Simulation summary

9R Li (r2SCAN-relaxed structure) was studied in r2SCAN + Boltzmann transport with a constant mean free path (remark: this method missed its lab check), where its 1/(e·abs(mean RH)) at 295 K equals 5.91 ×10²² cm⁻³ and its Hall mobility per nm of mean free path at 295 K equals 1.08 cm2/V·s.
Within r2SCAN + Boltzmann transport with a constant mean free path, Hf2Ge (I4/mcm) (r2SCAN-relaxed structure) (remark: this method missed its lab check; so anisotropic that a polycrystal's value can lie far from the mean) is found to have a 1/(e·abs(mean RH)) at 295 K of 1.05 ×10²² cm⁻³ and a Hall mobility per nm of mean free path at 295 K of 3.14 cm2/V·s.